DFT results

At the DFT (PBEsol) level, Mg4Al7Ge [C2] (intermediate pair configuration) (remark: doubtful) shows an energy of the pair relative to the two isolated defects of 0.050 eV. According to CHGNet 0.3.0 (machine-learned potential), Zn8CS7 [Cm] (short dopant–dopant distance) has an energy of the pair relative to the two isolated defects of 0.189 eV. At the vdW-DF3-opt1 level, B24C5As [Cm] (intermediate pair configuration) (remark: doubtful: it includes the strain energy of another functional's geometry) shows an energy of the pair relative to the two isolated defects of 0.347 eV. According to HISS, Rh15Ir2Pt19 [Cm] (short dopant–dopant distance) (remark: doubtful: it includes the strain energy of another functional's geometry) has an energy of the pair relative to the two isolated defects of -0.079 eV. At the r²SCAN+rVV10 level, FeGe5N6O3 [P1] (close pair) (remark: doubtful: it includes the strain energy of another functional's geometry) shows an energy of the pair relative to the two isolated defects of -0.656 eV. At the DFT (r2SCAN) level, Li3Ta3O8N [P1] (distant dopant pair) (remark: doubtful: the reference from which the result counts may be unsound) shows an energy of the pair relative to the two isolated defects of -0.102 eV. According to PET-OMat-S (machine-learned potential), W8Ge2GaSi13 [Imm2] (distant dopant pair) has an energy of the pair relative to the two isolated defects of 0.179 eV. At the TM level, Mg4B15Ge [P1] (distant dopant pair) (remark: doubtful: it includes the strain energy of another functional's geometry) shows an energy of the pair relative to the two isolated defects of -1.500 eV.